Calculated properties

r2SCAN predicts that Tb5Ni2Sb (I4/mcm, no. 140) has a volume of 24 A^3/atom.
r²SCAN+rVV10 gives a (100) slab of GaTi2VO8 (Cmcm, no. 63) a VBM depth below vacuum (semi-local functional) of 7.63 eV and an electron affinity (semilocal DFT) of 5.80 eV.